Calculated properties

With LDA, we obtain for a bilayer of SnSSe (S-Sn-Se from the bottom) on ZrSe2 midway between AbC AbC and AbC BcA stacking (sites lettered from the bottom, anions in capitals, strained to a common lattice) (remark: not checked against measurements; rough, as the gap is nearly or fully closed) an E_rel (reference: AbC AbC stacking) of 38.99 meV per unit cell, an interlayer distance between facing atomic planes of 2.917 Å and an electrostatic potential step Δφ across the slab (vacuum above minus below) of 192.5 mV. With r²SCAN, we obtain for a sulfur-on-oxygen substitution next to a carbon-on-oxygen substitution in α-quartz silica (space group P3221, trigonal) (global-minimum configuration found for each charge state) (remark: not checked against measurements) a charge-state +1 relaxation volume, Fermi level pinned to the valence band edge of 7.1 Å³ and a ΔV_rel (q = +1, EF = EC) of 22.1 Å³. Calculations on a boron-on-gallium substitution next to an arsenic-on-gallium antisite in zinc blende gallium arsenide (space group F-43m, cubic) (charge 0, atom: Ga with 4 As at 2.44 to 2.49 Å, 4.0 Å from the defect) with PBEsol ΔSCF on r²SCAN geometries (remark: such values missed their lab check, which had only other elements; one k-point can split like atoms by about 0.3 eV) yield a binding-energy shift of the Ga 2p photoemission peak from its position in the defect-free material of 0.08 eV. Calculations on a vanadium-on-zirconium substitution in monoclinic zirconia (charge -2, spin 3/2, about C1 symmetry, nucleus: Zr with 7 O at 2.03 to 2.28 Å, 3.14 Å from the atom with the most spin) with PBEsol on HSE06 geometries (remark: not checked against measurements) yield a ⁹¹Zr quadrupole coupling constant CQ of -23.7 MHz. Calculations on a nitrogen-on-boron antisite next to a boron-on-nitrogen antisite in h-boron nitride (at the measured lattice, charge 0, C1 but nearly Cs symmetry, local vibrational mode: the only one, shared by the defect's B and N) with RPBE yield a harmonic wavenumber for a supercell of 96 lattice sites with single-k-point sampling of 1651 cm-1. With r²SCAN+rVV10//rev-vdW-DF2, we obtain for the formation of SiH2Br* and H* from adsorbed SiH3Br on (010)-oriented ScSi with Sc/Si surface termination (Miller indices for c < a < b) (remark: not checked against measurements; a bond is so stretched that an adsorbate may be little more than its pieces) an energy of reaction with all species adsorbed separately of -0.68 eV. With harmonic transition-state theory on RPBE//rev-vdW-DF2, we obtain for the surface reaction SiHCl3(ads) → SiHCl2(ads) + Cl(ads) on Co/Si-terminated CoSi(100) initially covered with PF3 at 4.3 per nm² (surface cell area 1.17 nm²) (remark: the saddle has no imaginary mode on a rigid slab; an earlier saddle may be higher) a log₁₀(k_−1/s⁻¹), reverse step, per site with θ = 1 for each reacting adsorbate, T = 300 °C of -6.4 and a log10 of the reactive sticking coefficient at 300 °C, neglecting site blocking by the layer of -31.6. With r²SCAN, we obtain for an fcc Cu bicrystal with substitutional Mn at its Σ5 (310)[001] symmetric tilt boundary (one manganese atom for every 0.20 nm² of grain boundary, elongated normal to it at 0 K with transverse dimensions constrained, 40-site bicrystal of least width 3.6 Å, boundaries separated by 12 Å, strain based on the clean bicrystal's length, positive values tensile) an axial stress at an applied strain of 0% of -0.8 GPa, an axial stress at an applied strain of 3% of 4.4 GPa, an axial stress at an applied strain of 6% of 8.6 GPa, an axial stress at an applied strain of 9% of 12.2 GPa, an axial stress at an applied strain of 12% of 15.4 GPa and an axial stress at an applied strain of 15% of 17.7 GPa. With r²SCAN, we obtain for an O atom (neighbours Zn at 1.95 Å (which has 5 O), Zn at 1.97 Å (4 O), Zn at 2.00 Å (5 O), In at 2.14 Å (6 O); 3.02 Å from the defect) at an O vacancy with one H 2.7 Å away (charge 0; as H on metal; the missing O was bonded to 1 In and 3 Zn; the metals nearest to the vacant site are Zn at 1.8 Å, Zn at 1.9 Å, Zn at 1.9 Å, In at 2.6 Å and In at 2.9 Å) in amorphous In-Zn oxide (In:Zn = 1:2) (remark: a learned potential made the glass; it may ionize in a larger cell; this form is never the stable one in HSE06) a s-orbital spin population in the atom's PAW sphere of 0.004 electrons and a p component of the local spin magnetization in the PAW sphere of 0.034 electrons. With rev-vdW-DF2, we obtain for an ordered monolayer of the alcohol C8H18O (R-OH → RO* + H*, R = octyl, H* on a surface anion) on pristine AlN(10-10) (molecular coverage 2.59 nm⁻², 2 per periodic cell) (remark: this kind of calculation missed its lab check) a monolayer height, measured from the uncoated surface's highest atom to the molecules' highest atom with H omitted of 6.0 Å. With B3LYP-D4/C-PCM, we obtain for the second intermediate in the aqueous cleavage of the Si-N bond of Si(OH)3-NHSiH3 (a cluster model of silicon nitride) by F⁻ (6 further explicit waters, etchant at 1 mol/L, associative path; at this point: adduct) an interatomic distance r(Si-N) for the bond to the departing group of 2.034 Å, a new Si–F bond length of 1.702 Å and an angle of the new bond relative to the bond to the leaving group of 177 deg. With GGA-PBEsol, we obtain for amorphous-phase Ru36Si54N10 (liquid-quenched) (remark: a learned potential made the glass) a mass density (ρm) of 6.59 g cm⁻³. With DLPNO-CCSD(T)/CBS//B3LYP-D4 plus ωB97M-V/SMD solvation, we obtain for OH⁻-mediated Ge–Si bond scission in the SiGe model cluster GeH2(SiH3)-SiH3 in water (extra explicit H2O: 2, etchant: 1 mol/L, pathway: direct, no adduct) (remark: this method missed its lab check) a ΔG of the reactant complex vs. separated reactants (25 °C) of 29.3 kJ mol⁻¹, a TS1 Gibbs energy minus the sum of the isolated reactant Gibbs energies (Ge-O formation, Ge-Si scission, T = 25 °C) of 113.6 kJ mol⁻¹, a Gibbs free energy of the intermediate (bond cleaved, new group on the central atom) relative to the separated reactants at 25 °C of 101.9 kJ mol⁻¹, a Gibbs free energy of the second transition state (H transfer) relative to the separated reactants at 25 °C of 109.3 kJ mol⁻¹ and a product-complex free energy at 25 °C, referenced to the free reactants of 29.4 kJ mol⁻¹. Calculations on a Ga atom (neighbours O at 1.83 and 1.86 Å; H at 1.73 Å; nearest metal Zn at 3.00 Å; 1.73 Å from the defect) with the most spin in its sphere at an O vacancy holding one H (charge 0; as H on metal; the missing O was bonded to 1 Ga and 2 Zn; nearest metals Zn at 1.6 Å, Zn at 1.8 Å, Ga at 2.2 Å, Zn at 3.3 Å and Ga at 3.3 Å) in amorphous InGaZnO4 of low density (5.53 g/cm³) with HSE06 on r²SCAN geometries (remark: a learned potential made the glass; this form is never the stable one in HSE06) yield a s-orbital spin population in the atom's PAW sphere of 0.170 electrons, a p component of the local spin magnetization in the PAW sphere of 0.130 electrons and a d spin density integrated over the atom's PAW sphere of 0.003 electrons. Calculations on the aqueous cleavage of the In-N bond of InF2(H2O)-NHIn(OH)2(H2O) (a cluster model of InN) by H2O2 (keeping its O-O bond) (3 further explicit waters, etchant at 1 mol/L, an alternative to the lowest path found, a path on which the metal first binds the new group) with ωB97M-V/C-PCM//B3LYP-D4 (remark: this method missed its lab check; the metal has fewer neighbors than in many solids, so may react far more easily than its film; the metal may hold too few waters; ωB97M-V's barriers on metals are below measured ones; forms with a further bridge, which can be much lower, were left out) yield a Gibbs energy of activation at 25 °C taken as the largest increase from the reactants or any preceding minimum of 73.8 kJ mol⁻¹. Calculations on a bilayer of SnSSe (S-Sn-Se from the bottom) on PtSe2 in AbC AcB stacking (sites lettered from the bottom, anions in capitals, strained to a common lattice) with optB86b-vdW (remark: not checked against measurements; rough, as the gap is nearly or fully closed; sensitive to the choice of valence shells) yield an interlayer distance between facing atomic planes of 2.902 Å. With r²SCAN, we obtain for a Ga atom (bonded to 5 O at 1.83 to 2.08 Å) in amorphous In-Ga-Zn oxide (In:Ga:Zn = 4:1:1) (defect-free, quenched sample 5) (remark: such values missed their lab check; a learned potential made the glass) a C_Q(⁷¹Ga) of 15.3 MHz and a quadrupole asymmetry parameter η of 0.48. With rev-vdW-DF2, we obtain for an ordered monolayer of the aminosilane C12H29NSi (O-H* + R-SiMe2(NMe2) → O-SiMe2R* + HNMe2, R = octyl) on hydroxylated wurtzite ZnO(0001), with 5.6 bridging OH per nm² (molecular coverage 2.77 nm⁻², 1 per periodic cell) (remark: the polar slab has an unscreened field) a tail gauche bond count of 0 per cell, an average number of molecule–surface bonds of 1 per molecule and a Si_ads–O_surf bond distance of 1.65 Å. With GGA-PBEsol, we obtain for the band of the symmetric C-H stretch of CH3 bonded to Si (one mode per cell) at the reacting site after the step SiH3CH3(g) → SiH3* + CH3* (at two bonded surface atoms (bare Si and bare Si)) on otherwise H-terminated Si(110) (cell area 1.3 nm²) (remark: the product may have lower forms) a bond length averaged over the stretching bonds of 1.103 Å. With RPBE ΔSCF on r²SCAN+rVV10 geometries, we obtain for an N atom (in C3H8N; bonded to 2 C, and to Ti of the surface) of reacted Ti(NEtMe)4 (split into C9H24N3Ti (on Si and Ti) and C3H8N (on Ti)) on pristine C54 TiSi2(001) (coverage = 0.64/nm2) (remark: its lab check passed, but had no case like this; the thin slab distorts; the surface is metastable, as it has a lower form; other products may be lower) a BE(N 1s) relative to the Fermi edge with single-line experimental calibration of 397.54 eV. Calculations on initially bare anatase TiO2(001), after replacing 10.9 O per nm² by S (1.28 nm² cell) with RPBE//r²SCAN+rVV10 (remark: a rebuilt layer, which a real surface needn't reach; the starting surface has a lower form) yield a surface-modification-induced change in vacuum level relative to the electrostatic potential at the slab center of 1.30 eV. Calculations on RP-phase Ca5Sn4O13 (unstressed polar Cmc2₁ phase, ideal Ruddlesden-Popper axes with a ≤ b) with r²SCAN+rVV10 (remark: this method missed its lab check) yield an ω_soft (E ∥ a) of 194 cm-1, a soft-mode frequency (E ∥ b) of 194 cm-1, a soft phonon frequency for polarization along c of 111 cm-1, a soft-mode fraction of the ionic dielectric tensor component ε_ion,aa of 0.12, a relative contribution of the soft mode to the lattice dielectric constant along b of 0.12 and a Δε_soft/ε_ion along c of 0.15. With HSE06 on r²SCAN geometries, we obtain for an O atom (bonded to 2 In and 1 Ga; 2.93 Å from the defect) at interstitial H (charge -1; as a hydroxyl; nearest metals In at 2.4 Å, Zn at 2.4 Å, In at 2.5 Å, Ga at 2.6 Å and In at 3.1 Å) in amorphous oxide with a metal composition of In:Ga:Zn = 3:2:1 (remark: such values missed their lab check; a learned potential made the glass; metals trap two of the electrons, and in HSE06 such forms are almost never as stable as charge +1) a C_Q(¹⁷O) of 5.16 MHz. Calculations on the reaction SiH3CH3* → CH3* + SiH3* on Si-terminated PtSi(011) (axes b < a < c) precovered with 6.3 Cl per nm² (surface cell area 1.58 nm²) with RPBE//rev-vdW-DF2 (remark: not checked against measurements; the surface itself rearranges) yield an energy of reaction with all species adsorbed separately of 1.25 eV. With r²SCAN, we obtain for a Ga atom (bonded to 4 O; 3.15 Å from the defect) at an O vacancy with two H 3.9 and 4.1 Å away (charge 0; as two H on metals; the missing O was bonded to 3 Ga; the metals nearest to the vacant site are Ga at 2.1 Å, Ga at 2.1 Å, Ga at 2.8 Å, Ga at 2.9 Å and Ga at 2.9 Å) in amorphous oxide of In and Ga in the atomic ratio 1:5 (remark: such values missed their lab check; a learned potential made the glass; includes a lasting rearrangement of the glass) a C_Q(⁷¹Ga) of -16.8 MHz and a quadrupole asymmetry parameter η of 0.32. With r²SCAN molecular dynamics, we obtain for the recoil ejection of Br from the surface of surface obtained by adding 2.2 Br atoms per nm² to bare Al(110) (T = 0 K, cell area A = 0.90 nm², outward recoil ⊥ surface, outermost Br bound to 1 surface Al) (remark: this method missed its lab check on differences between elements' cohesive energies; from the kinematics of one elastic head-on hit from behind, so not a sputtering threshold) a lowest helium-ion bombardment energy capable of producing the threshold recoil of 18.2 eV, a lowest neon-ion bombardment energy capable of producing the threshold recoil of 5.12 eV, a lowest argon-ion bombardment energy capable of producing the threshold recoil of 3.71 eV, a lowest krypton-ion bombardment energy capable of producing the threshold recoil of 3.30 eV, a lowest xenon-ion bombardment energy capable of producing the threshold recoil of 3.51 eV and an electron beam energy at the knock-on threshold of 109 keV. With PBEsol ΔSCF on r²SCAN+rVV10 geometries, we obtain for a C atom (bonded to O and Co; one of 5 alike) of intact adsorbed dicobalt hexacarbonyl tert-butylacetylene on unpassivated germanium (100) in the p(2×2) tilted-dimer structure (coverage = 0.78/nm2) (remark: not checked against measurements; partly dissociated, with a bond stretched by over 18%; less sure, as electrons probably drifted into a level that the hole pulls down) a core-level C 1s binding-energy shift (relative to C bonded to O and Co in gaseous CCTBA, a mean over 6 such atoms) of -1.32 eV. With r²SCAN, we obtain for Ti5Si3 (space group P63/mcm) (Mn5Si3-type structure, in shear on (01-10) along [0001], other stresses relaxed) a relative change in shear-plane spacing at 1.4% shear strain of 0.0 %, a relative change in shear-plane spacing at 3.5% shear strain of 0.1 %, a relative change in shear-plane spacing at 7% shear strain of 0.2 %, a relative change in shear-plane spacing at 10.5% shear strain of 0.4 %, a relative change in shear-plane spacing at 14% shear strain of 0.8 % and a relative change in shear-plane spacing at 17.5% shear strain of 1.3 %. With PBE0-D3(BJ)/SMD//B3LYP-D4, we obtain for the cleavage of the Ga–O bond by H3PO4 in water for the Ga(OH)2(H2O)-OGa(OH)2(H2O) cluster model of Ga2O3 (3 additional explicit H₂O, etchant at 1 mol L⁻¹, path starting with binding of the new group at the metal center) (remark: this method missed its lab check; the change with temperature is unreliable; the metal has fewer neighbors than in many solids, so may react far more easily than its film; the metal may hold too few waters; ωB97M-V's barriers on metals are below measured ones; forms with a further bridge, which can be much lower, were left out) a log10 of the Eyring rate constant per bond (s⁻¹) at 160 °C and 1 M etchant of 9.3. With r²SCAN molecular dynamics, we obtain for the recoil ejection of SiBr from the surface of β-Si3N4(0001) with 6.0 NH2 and 6.0 NH per nm², then modified (NH2 replaced by Br: 0.7 per nm²) (SiBr launched as a whole along the outward normal, its Si having 3 bonds to surface N and lying 2.30 Å below the outermost atom, 1.50 nm² surface cell, T = 0 K) (remark: not checked against measurements) an estimated outward kinetic energy of the ejected Si atom after a recoil of 64.16 eV of 0.73 eV and an estimated outward kinetic energy of the ejected Si atom after a recoil of 67.78 eV of 2.64 eV. Calculations on MoO2Cl2 on hydroxylated MgO(111) with a bridging-OH density of 13.1 per nm² (molecularly adsorbed at 1.09 per nm²) with rev-vdW-DF2//r²SCAN+rVV10 (remark: not checked against measurements; a bond of the surface opens) yield an adsorption energy, negative when adsorption is favourable of -1.12 eV. With rev-vdW-DF2 with HSE06 band edges, we obtain for a platinum-on-tantalum substitution in ferroelectric lithium tantalate (space group R3c, rhombohedral) (μi = μi(pure element) for every species) (remark: not checked against measurements) an E_form (EF at midgap) of 9.09 eV and a ground-state defect charge for EF − EV = Eg/2 of -1 e.